First-principles data

V3Co (Pm-3n), +2% biaxial strain in the (110) plane
functional: r²SCAN
density of states within about 0.2 eV of the Fermi energy: 0.680 states/eV per atom
strain energy per atom: 11.91 meV/atom
half-trace of the in-plane stress tensor (compression negative): 7.500 GPa

lead bismuth tantalum oxide Pb2BiTaO6 (P4/mmm, No. 123), at 8 GPa
functional: WC
density of states within about 0.2 eV of the Fermi energy: 0.218 states/eV per atom